Computed values

CCSD(T)//ωB97X-D3(BJ) run on ligand redistribution HfF4(g) + SiH2Cl2(g) → HfHF3(g) + SiHCl2F(g) (remark: not checked against measurements; its basis overbinds saddles with such heavy atoms, so the barrier is probably too low) finished: transition-state enthalpy at 298 K (relative to the separated reactants, singlet path, step 1 of 2) = 63.7 kJ/mol